We ran r2SCAN+U on He2FeZrF6 [I4/mmm] and found that its magnetic moment per atom is 0.00 Bohr magnetons per atom. When NaMn2F6 [P-31c] is calculated with PBE, the ΔEf is -2.48 eV atom⁻¹. When MgHfH6 [Pm-3] is calculated with PBE, the D_calc is 6.36 g/cc, the formation energy ΔEcp relative to the most competing phases is 94 meV atom⁻¹ and the E_coh is 2.84 eV atom⁻¹. When Rb2PtC2 [P-3m1] is calculated with PBEsol, quasi-harmonic to first order, the αL (directional mean, 300 K, PBEsol) is 20.1 ×10⁻⁶ K⁻¹, the GGA-PBEsol mean Grüneisen coefficient at room temperature is 1.19, the PBEsol thermal pressure coefficient at room temperature is 1.59 MPa/K, the PBEsol linear CTE along a at room temperature is 33.1 ×10⁻⁶ K⁻¹, the PBEsol linear thermal expansion coefficient along the b axis at room temperature is 33.1 ×10⁻⁶ K⁻¹ and the PBEsol linear thermal expansion coefficient along the c axis at room temperature is -5.9 ×10⁻⁶ K⁻¹. When ZnGeAsP [I212121] is calculated with r2SCAN, the computed band-gap energy is 1.19 eV. When PdS2Br6 [P-1] is calculated with r2SCAN+rVV10, the mean atomic volume is 28.3 Å³/atom. When CsSmCdSe3 [Cmcm] is calculated with HSE06 (remark: 4f levels left out), the computed band-gap energy is 3.03 eV. When CsSmCdSe3 (Cmcm) is measured, the band gap is 2.47 eV (single crystal, (010) face). We ran PBE on Cr2CoP [I-42m] and found that its magnetic moment per atom is 0.00 Bohr magnetons per atom.